| compound | symmetry | case | method | remark | total spin moment per cell [μ_B] | largest single-site spin moment (m_max) [μ_B] |
|---|---|---|---|---|---|---|
| palmierite-type strontium orthovanadate | - | indium substituting for strontium (10-fold site), 1 out of 6 | DFT (PBEsol) | doubtful | 0.124 | 0.030 |
| TiGaF6 | R-3 | neutral Cu interstitial, 32-atom cell | HISS | - | 3 | 0.793 |
| tetragonal silicon disulfide | I-42d, no. 122 | rhenium substituting for silicon, 1 out of 8 | WC | - | 1 | 0.540 |
| tetragonal LaVO4 | I41/amd | H substituting for O, 12.5% H | PBEsol+U | - | 1 | 0.979 |
| inverse trirutile V2WO6 | - | tantalum substituting for vanadium, 1 out of 8 | HSE03 | - | 16 | 1.835 |
| ZnWO4 (zinc tungstate) | P2/c, no. 13 | rhenium substituting for zinc, 1 out of 4 | DFT (PBEsol) | - | 0.999 | 0.885 |
| CaAl2O4 | P21/m | Hf substituting for Al (site 2 of 2), 1 in 8 | DFT (r2SCAN) | - | 1 | 0.118 |
| Hg2PCl2 | C2/m | Ag substituting for Hg (next to 1 Cl and 1 P), 1 in 12 | DFT (r2SCAN) | - | 1 | 0.282 |